DFT results

Formula  Space group  Method  Remark  Total energy with respect to the Cm configuration with 71% unlike-atom pairs [meV/atom]
AgZnAlSe₃  Cc  GAM  doubtful: it includes the strain energy of another functional's geometry  -3.092